Computed values

polar orthorhombic HfO$_2$ with Ce substituting for 12.5% of the cations, stress-free, Hf$_{28}$Ce$_4$O$_{64}$ SQS supercell, one configuration
functional: r2SCAN meta-GGA
remark: not checked against measurements
calculated bandgap (counting any defect levels): 2.26 eV

ordered Hf$_{0.5}$Zr$_{0.5}$O$_2$ [Pc], W atom occupying a Hf lattice site, spin state with total moment 1 μB for defect charge -3 and 0 μB for defect charge -4
functional: HSE06 hybrid DFT
remark: the host also self-traps holes; such energies were too low in their lab check
vertical transition energy for radiative hole capture, initial charge state -4: 4.19 eV

the gas-phase dissociation Ir(SiH3)(CO)⁺ (rearranged) → Ir(SiH3)⁺ (rearranged) + CO
functional: ωB97M-V//ωB97X-D3(BJ)
remark: not checked against measurements; unsure, as CCSD(T) disagrees
ΔE of dissociation at 0 K: 1.90 eV

polar orthorhombic (Pca2_1) HfO$_2$, Sn on 6.25% of cation sites, uncompensated O vacancies on 3.12% of O sites, σ = 0, one Hf$_{30}$Sn$_2$O$_{62}$ SQS supercell, coherent polarization reversal with polar/spacer layer exchange
functional: r2SCAN+rVV10
remark: this method missed its lab check; another path to the same state is lower; real films switch at far lower fields
intrinsic coercive field for forward switching, from the steepest slope of the energy path: 15.2 MV/cm
intrinsic coercive field from max. dE/dP along the path, backward switching: 10.1 MV/cm